Calculated properties

[HSE] NaLi4NBr2 (R-3m): lowest optical phonon at the zone centre (negative if imaginary) = 68.12 cm⁻¹
[r²SCAN] ferroelectric lithium niobate, at 3 GPa: change in volume = -2.334 %
[HSE] GaAlAs2 (C2/m), on the lattice of GaAlP2: calculated smallest direct gap = 1.036 eV
[HSE] BeCdSn2Sb3As (Cm): volume = 29.5 Å³ per atom
[EAM (force field)] MgFePt2 (P4/mmm, #123), +1% biaxial strain in the (001) plane, other dimensions held (remark: doubtful: it relaxed to a cell whose proportions differ from the given one's by over 8%; without LO-TO splitting): highest zone-center phonon frequency = 253 cm⁻¹
[r²SCAN] KTlH2Br4 (I422): volume = 27.9 Å³ per atom
[r²SCAN] orthorhombic barium disilicide, -2% uniaxial strain along [010]: energy relative to the unstrained cell = 1.989 meV/atom, uniaxial stress, positive in tension = -1.068 GPa
[r²SCAN] MgCd2InPd6Si2 (R3m, #160) (remark: doubtful: the cell and its end members may not have kept one structure): energy of mixing from MgCdPd3Si and CdInPd3Si in the R3m structure = 0.314 meV/atom
[HSE] Cs2NaLiTe2 (P-4m2, #115): calculated band gap = 2.94 eV
[GAM] ordered Sn0.25Si0.75 (C2/m, #12): volume = 23.5 Å³ per atom
[LDA+SOC] La2PSe (P4/mmm, #123): density of states within about 0.2 eV of the Fermi level = 0.376 states/eV per atom, mean Fermi velocity = 6.727 10⁵ m/s
[PET-MAD-S 1.6 (machine-learned potential)] PdInSn (Cmmm, #65) (remark: without LO-TO splitting): highest zone-center phonon frequency = 184 cm⁻¹
[optB88-vdW] ScCoPdIn (F-43m, #216): net magnetic moment = 0.23 μB per atom
[r²SCAN] NiCu2Al4 (I4/mmm, #139): density of states within about 0.2 eV of the Fermi level = 0.213 states/eV per atom
[DFT-LDA] PdSe2F (C2221, #20), +3% uniaxial strain along [100]: density of states within about 0.2 eV of the Fermi level = 0.532 states/eV per atom
[GGA-PBEsol] ScPt2Al3 (P6/mmm, #191): bulk modulus = 145 GPa
[HSE] CsCl-type ScCo: largest spin moment on one atom = 1.504 μB
[GGA-PBEsol] ZrHfCN (I-4m2, #119): formation energy = -1.50 eV per atom
[DFT-LDA] Cu2InAlO4 (P2/m): hole mass (harmonic mean over directions) = 1.109 m_e, shear modulus (Hill average) = 57.88 GPa, Young's modulus (Hill average) = 155.9 GPa, Poisson's ratio (Hill average) = 0.347, longitudinal speed of sound in a polycrystal = 6.385 km/s
[HSE] Ba2CaZn3O3S3 (R3, #146), -4.5% biaxial strain in the (0001) plane, other dimensions held: calculated band gap = 4.19 eV
[HSE] V4CrNi (P4/mmm, #123): density of states within about 0.2 eV of the Fermi level = 0.800 states/eV per atom
[Hartree-Fock] KLa2NbO6 (C2/m, #12), +3% biaxial strain in the (010) plane: calculated smallest direct gap = 12.80 eV
[DFT-LDA] HfZr2Pt3Sn3 (Amm2) (remark: doubtful: it includes the strain energy of another functional's geometry): formation energy = -0.82 eV per atom
[GGA-PBEsol] Sn3Ge8Pb (P3m1), -2.25% biaxial strain in the (11-20) plane: lowest optical phonon at the zone centre (negative if imaginary) = 21.20 cm⁻¹